Simulation summary

Q: What does r²SCAN give for Ga$_{3}$AuSc$_{2}$ [P3m1, no. 156]?
A: The cell parameter a is 4.324 Å, the unit-cell parameter c is 6.775 Å, the density ρ is 7.508 g/cc and the average nearest-neighbor distance ⟨d$_{NN}$⟩ is 2.661 Å.

Experimentally, SiBr4 (cubic, Pa-3) at ambient pressure has a density of 3.292 g/cm³ (194 K).
Q: What does HSE06+D3 give for SiBr$_{4}$ (silicon tetrabromide) [I-42m, no. 121] (external pressure of 1 GPa)?
A: The cell parameter a is 5.590 Å, the unit-cell parameter c is 10.35 Å, the density ρ is 3.569 g/cc, the average nearest-neighbor distance ⟨d$_{NN}$⟩ is 2.185 Å, the smallest first-neighbour distance of bromine is 2.185 Å and the maximum first-shell bond length around bromine is 2.185 Å.